First-principles data

Calculations on rhombohedral TiAlO₃ [No. 160] with SevenNet-0+D3(BJ) (machine-learned potential) (remark: without LO-TO splitting) yield a highest optical phonon frequency at Γ of 803 cm⁻¹.
With PET-OMat-S (machine-learned potential), we obtain for orthorhombic Ru₆Zn₅P [No. 71] (remark: without LO-TO splitting) a highest optical phonon frequency at Γ of 333 cm⁻¹.